Computed values

the reaction SiH<sub>2</sub>Cl<sub>2</sub>* → SiHCl<sub>2</sub>* + H* on Si-terminated CoSi<sub>2</sub>(111) precovered with 3.4 acac per nm² (1.49 nm² cell, acac: acetylacetonate) was studied in r²SCAN+rVV10//rev-vdW-DF2 (remark: the same calculation in rev-vdW-DF2 missed its lab check on clean surfaces' barriers; the layer has a lower arrangement that the search missed; the surface itself rearranges; counts from the reactant's rearranged layer; the top may be too high, as its layer is in a higher form than the reactant's), where its E<sub>TS</sub> relative to the gas-phase reactant equals 1.84 eV. Within r²SCAN+rVV10//rev-vdW-DF2, the elementary step Ir(CH<sub>2</sub>CHCH<sub>2</sub>)(CO)<sub>3</sub>* → Ir(CH<sub>2</sub>CCH<sub>2</sub>)(CO)<sub>3</sub>* + H* on CO-covered Ir(211) with 7.7 preadsorbed CO per nm² (slab area 1.82 × 10⁻¹⁴ cm² per cell) (remark: the same calculation in rev-vdW-DF2 missed its lab check on clean surfaces' barriers) is found to have an E<sub>TS</sub> relative to the gas-phase reactant of -3.29 eV and a coverage-induced shift of the transition-state energy from its clean-surface value, both relative to the gas phase of 1.41 eV. Within r²SCAN+rVV10//rev-vdW-DF2, the decomposition of NiCl<sub>2</sub>* to NiCl* + Cl* over Al/Ni-terminated NiAl(110) in the presence of coadsorbed C<sub>2</sub>H<sub>5</sub> (5.3 nm⁻²) (slab area 0.94 × 10⁻¹⁴ cm² per cell) (remark: the same calculation in rev-vdW-DF2 missed its lab check on clean surfaces' barriers; the layer has a lower arrangement that the search missed; the saddle has no imaginary mode on a rigid slab; counts from the reactant's rearranged layer; the top may be too high, as its layer is in a higher form than the reactant's) is found to have an E<sub>TS</sub> relative to the gas-phase reactant of -2.34 eV and a coverage-induced shift of the transition-state energy from its clean-surface value, both relative to the gas phase of 0.22 eV. the reaction Al(CH3)3* → Al(CH3)2* + CH3* on Al-terminated RuAl(100) precovered with 11.2 CO per nm² (1.07 nm² cell) was studied in optB88-vdW//rev-vdW-DF2 (remark: the same calculation in rev-vdW-DF2 missed its lab check on clean surfaces' barriers; the surface itself rearranges; the layer rearranges into a higher form than its reference, and a lower one may exist; the path may rise further; only an estimate, as no saddle converged), where its E<sub>TS</sub> relative to the gas-phase reactant equals 4.17 eV. the elementary step HCOOH* → HCOO* + H* on CH<sub>2</sub>CHCHCH<sub>2</sub>-covered Mo(110) with 1.8 preadsorbed CH<sub>2</sub>CHCHCH<sub>2</sub> per nm² (slab area 1.12 × 10⁻¹⁴ cm² per cell) was studied in r²SCAN+rVV10//rev-vdW-DF2 (remark: the same calculation in rev-vdW-DF2 missed its lab check on clean surfaces' barriers; the layer has a lower arrangement that the search missed; any barrier to entering the layer is left out), where its E<sub>TS</sub> relative to the gas-phase reactant equals -1.35 eV. the surface reaction Ti(CH<sub>3</sub>CH(CH<sub>3</sub>)O)4(a) → Ti(CH<sub>3</sub>CH(CH<sub>3</sub>)O)3(a) + CH<sub>3</sub>CH(CH<sub>3</sub>)O(a) on Si-terminated C54-TiSi<sub>2</sub>(111) with a preadsorbed Cl density of 7.7 nm⁻² (slab area 1.82 × 10⁻¹⁴ cm² per cell) was studied in RPBE//rev-vdW-DF2 (remark: the surface itself rearranges; the layer rearranges into a higher form than its reference, and a lower one may exist; may include a further rebuilding of the surface; any barrier to entering the layer is left out), where its E<sub>TS</sub> relative to the gas-phase reactant equals 3.79 eV. surface decomposition of SiF<sub>3</sub>I* to SiF<sub>2</sub>I* + F* on the Si termination of Mo<sub>5</sub>Si<sub>3</sub>(110) was studied in RPBE//rev-vdW-DF2 (remark: the saddle is mainly another motion than the bond's breaking), where its E<sub>TS</sub> relative to the gas-phase reactant equals 1.55 eV. the reaction Cu(P(CH3)3)(acac)* → Cu(acac)* + P(CH3)3* on Al-terminated θ-CuAl2(001) precovered with 5.5 CH3 per nm² (1.83 nm² cell, acac: acetylacetonate) was studied in rev-vdW-DF2 (remark: this method missed its lab check on clean surfaces' barriers; the saddle has no imaginary mode on a rigid slab; the surface itself rearranges; the layer rearranges into a higher form than its reference, and a lower one may exist; further bonds break past the saddle), where its E<sub>TS</sub> relative to the gas-phase reactant equals -1.36 eV. Within RPBE//rev-vdW-DF2, the reaction O2* → 2 O* on Rh(111) precovered with 2.5 Me-amd per nm² (1.57 nm² cell, Me-amd: N,N'-dimethylacetamidinate) (remark: any barrier to entering the layer is left out) is found to have an E<sub>TS</sub> relative to the gas-phase reactant of -0.96 eV. Within optB88-vdW//rev-vdW-DF2, the reaction SiH<sub>3</sub>N(CH<sub>3</sub>)<sub>2</sub>* → SiH<sub>2</sub>N(CH<sub>3</sub>)<sub>2</sub>* + H* on Si-terminated tetragonal WSi<sub>2</sub>(112) precovered with 9.6 CO per nm² (slab area 1.24 × 10⁻¹⁴ cm² per cell) (remark: the same calculation in rev-vdW-DF2 missed its lab check on clean surfaces' barriers; the layer has a lower arrangement that the search missed; the barrier may be far too high, as the path may not begin at the reactant's lowest pose; the saddle has no imaginary mode on a rigid slab; the surface itself rearranges; counts from the reactant's rearranged layer; the search may have missed a lower arrangement of the layer; may include a further rebuilding of the surface; the layer is metastable; any barrier to entering the layer is left out) is found to have an E<sub>TS</sub> relative to the gas-phase reactant of 0.08 eV. dissociation of adsorbed Si<sub>2</sub>Cl<sub>6</sub> into 2 SiCl<sub>3</sub>* on Si-terminated tetragonal MoSi<sub>2</sub>(112) precovered with 19.4 Mo atoms nm⁻² (slab area 1.24 × 10⁻¹⁴ cm² per cell) was studied in RPBE//rev-vdW-DF2 (remark: only an estimate, as no saddle converged; a reactant or product has no intact minimum), where its E<sub>TS</sub> relative to the gas-phase reactant equals 0.08 eV. Within RPBE//rev-vdW-DF2, the reaction Ru(PhEt)(chd)* → Ru(cyclo[CH2CHCHCHCHCH])(PhEt)* + H* on Ru(10-15) precovered with 5.9 O per nm² (1.69 nm² cell, PhEt: ethylbenzene, chd: 1,3-cyclohexadiene) (remark: the layer rearranges into a higher form than its reference, and a lower one may exist; the search may have missed a lower arrangement of the layer; the top lies below the separated reactants or products) is found to have an E<sub>TS</sub> relative to the gas-phase reactant of 0.20 eV and a coverage-induced shift of the transition-state energy from its clean-surface value, both relative to the gas phase of 2.19 eV. the reaction Si3H8* → SiH3SiH2SiH2* + H* on Si-terminated IrSi(011) (axes b < a < c) precovered with 2.5 CH2CHCH2 per nm² (slab area 1.57 × 10⁻¹⁴ cm² per cell) was studied in optB88-vdW//rev-vdW-DF2 (remark: the same calculation in rev-vdW-DF2 missed its lab check on clean surfaces' barriers; the saddle has no imaginary mode on a rigid slab; the layer rearranges into a higher form than its reference, and a lower one may exist; any barrier to entering the layer is left out; the saddle is mainly another motion than the bond's breaking), where its E<sub>TS</sub> relative to the gas-phase reactant equals -0.11 eV. Within RPBE//rev-vdW-DF2, I loss from adsorbed AlI<sub>3</sub> to give AlI<sub>2</sub>* and I* on the Al/Rh termination of RhAl(110) after preadsorption of 11.9 F atoms nm⁻² (slab area 1.01 × 10⁻¹⁴ cm² per cell) (remark: the layer has a lower arrangement that the search missed; the saddle has no imaginary mode on a rigid slab; the surface itself rearranges; counts from the reactant's rearranged layer; may include a further rebuilding of the surface; any barrier to entering the layer is left out) is found to have an E<sub>TS</sub> relative to the gas-phase reactant of -0.69 eV. the reaction Pt(CH3)2(CO)2* → Pt(CH2)(CH3)(CO)2* + H* on Si-terminated PtSi(011) (axes b < a < c) precovered with 17.7 Pt per nm² (1.58 nm² cell) was studied in r²SCAN+rVV10//rev-vdW-DF2 (remark: the same calculation in rev-vdW-DF2 missed its lab check on clean surfaces' barriers; the surface itself rearranges; only an estimate, as no saddle converged), where its E<sub>TS</sub> relative to the gas-phase reactant equals -2.28 eV. the reaction Ni(dmap)2* → Ni(dmap)* + dmap* on Ni/Si-terminated NiSi(111) precovered with 10.4 O per nm² (1.54 nm² cell, dmap: 1-dimethylamino-2-propoxide) was studied in r²SCAN+rVV10//rev-vdW-DF2 (remark: the same calculation in rev-vdW-DF2 missed its lab check on clean surfaces' barriers; the layer has a lower arrangement that the search missed; the barrier may be far too high, as the path may not begin at the reactant's lowest pose; the surface itself rearranges; counts from the reactant's rearranged layer; the top may be too high, as its layer is in a higher form than the reactant's; may include a further rebuilding of the surface; a lower path may have been missed; any barrier to entering the layer is left out), where its E<sub>TS</sub> relative to the gas-phase reactant equals -1.88 eV. the reaction SiH3CH3* → SiH2CH3* + H* on Si-terminated Mo3Si(110) precovered with 11.1 C per nm² (1.35 nm² cell) was studied in optB88-vdW//rev-vdW-DF2 (remark: the same calculation in rev-vdW-DF2 missed its lab check on clean surfaces' barriers; the layer has a lower arrangement that the search missed; the surface itself rearranges; counts from the reactant's rearranged layer; may include a further rebuilding of the surface; any barrier to entering the layer is left out), where its E<sub>TS</sub> relative to the gas-phase reactant equals 0.09 eV. the reaction Ni(CH2CHCH2)(Cp)* → Ni(CH2CCH2)(Cp)* + H* on Ni-terminated δ-Ni2Si(100) (axes b < a < c) precovered with 2.9 N(CH3)2 per nm² (slab area 1.05 × 10⁻¹⁴ cm² per cell) was studied in optB88-vdW//rev-vdW-DF2 (remark: the same calculation in rev-vdW-DF2 missed its lab check on clean surfaces' barriers; the layer rearranges into a higher form than its reference, and a lower one may exist), where its E<sub>TS</sub> relative to the gas-phase reactant equals 0.00 eV. the reaction TaF5* → TaF4* + F* on Si-terminated TaSi2(10-12) precovered with 15.7 F per nm² (1.53 nm² cell) was studied in RPBE//rev-vdW-DF2 (remark: the layer has a lower arrangement that the search missed; the surface itself rearranges; counts from the reactant's rearranged layer; the search may have missed a lower arrangement of the layer; may include a further rebuilding of the surface; any barrier to entering the layer is left out), where its E<sub>TS</sub> relative to the gas-phase reactant equals 1.06 eV. Within optB88-vdW//rev-vdW-DF2, the surface reaction SiH<sub>2</sub>Cl<sub>2</sub>* → SiH<sub>2</sub>Cl* + Cl* on silicon-terminated NiSi<sub>2</sub>(111) precovered with 7.8 CO/nm² (slab area 1.15 × 10⁻¹⁴ cm² per cell) (remark: the same calculation in rev-vdW-DF2 missed its lab check on clean surfaces' barriers; the layer has a lower arrangement that the search missed; counts from the reactant's rearranged layer; the top may be too high, as its layer is in a higher form than the reactant's; the layer is metastable) is found to have an E<sub>TS</sub> relative to the gas-phase reactant of 0.12 eV and a coverage-induced shift of the transition-state energy from its clean-surface value, both relative to the gas phase of -0.03 eV. the reaction AlH3(N(CH3)3)* → AlH3* + N(CH3)3* on Al-terminated Al3Ta(110) precovered with 7.2 CH3 per nm² (slab area 1.4 × 10⁻¹⁴ cm² per cell) was studied in optB88-vdW//rev-vdW-DF2 (remark: the same calculation in rev-vdW-DF2 missed its lab check on clean surfaces' barriers; the layer rearranges into a lower form than its reference; only an estimate, as no saddle converged), where its E<sub>TS</sub> relative to the gas-phase reactant equals -0.03 eV and its coverage-induced shift of the transition-state energy from its clean-surface value, both relative to the gas phase equals 0.95 eV. the reaction TiCpCl3* → TiCpCl2* + Cl* on Al-terminated γ-TiAl(110) precovered with 7.3 CH3 per nm² (slab area 1.37 × 10⁻¹⁴ cm² per cell) was studied in r²SCAN+rVV10//rev-vdW-DF2 (remark: the same calculation in rev-vdW-DF2 missed its lab check on clean surfaces' barriers; the surface itself rearranges; the energy of spin polarization is rev-vdW-DF2's; counts from the reactant's rearranged layer; any barrier to entering the layer is left out; the slab's lower magnetic state isn't used), where its E<sub>TS</sub> relative to the gas-phase reactant equals 0.26 eV. the reaction AlH3(N(CH3)3)* → AlH2(N(CH3)3)* + H* on Al/Ir-terminated IrAl(110) precovered with 2.9 CH2CHCH2 per nm² (1.02 nm² cell) was studied in r²SCAN+rVV10//rev-vdW-DF2 (remark: the same calculation in rev-vdW-DF2 missed its lab check on clean surfaces' barriers; only an estimate, as no saddle converged), where its E<sub>TS</sub> relative to the gas-phase reactant equals -3.13 eV and its coverage-induced shift of the transition-state energy from its clean-surface value, both relative to the gas phase equals 0.93 eV. Within RPBE//rev-vdW-DF2, the reaction Co(Me-amd)2* → Co(Me-amd)* + Me-amd* on Co(0001) (Me-amd: N,N'-dimethylacetamidinate) is found to have an E<sub>TS</sub> relative to the gas-phase reactant of 0.81 eV. Within r²SCAN+rVV10//rev-vdW-DF2, the reaction Sc(acac)3* → Sc(acac)2* + acac* on Al/Sc-terminated Al3Sc(111) precovered with 3.4 C2H5 per nm² (2.03 nm² cell, acac: acetylacetonate) (remark: the same calculation in rev-vdW-DF2 missed its lab check on clean surfaces' barriers; DFT didn't follow the whole path) is found to have an E<sub>TS</sub> relative to the gas-phase reactant of -0.61 eV and a coverage-induced shift of the transition-state energy from its clean-surface value, both relative to the gas phase of 1.77 eV. the elementary reaction SiI<sub>3</sub>N(CH<sub>3</sub>)<sub>2</sub>* → N(CH<sub>3</sub>)<sub>2</sub>* + SiI<sub>3</sub>* on the Sc–Si termination of ScSi(010) (indices for a cell with c < a < b) was studied in rev-vdW-DF2 (remark: this method missed its lab check; it probably has a faster way to split; only an estimate, as no saddle converged; a reactant or product has no intact minimum), where its E<sub>TS</sub> relative to the gas-phase reactant equals -1.27 eV. Within r²SCAN+rVV10//rev-vdW-DF2, bond scission in NbF<sub>5</sub>* yielding NbF<sub>4</sub>* + F* on Si-terminated NbSi<sub>2</sub>(10-12) after adsorption of an additional 13.7 Si atoms nm⁻² (slab area 1.53 × 10⁻¹⁴ cm² per cell) (remark: the same calculation in rev-vdW-DF2 missed its lab check on clean surfaces' barriers; the layer has a lower arrangement that the search missed) is found to have an E<sub>TS</sub> relative to the gas-phase reactant of -1.06 eV and a coverage-induced shift of the transition-state energy from its clean-surface value, both relative to the gas phase of -0.08 eV.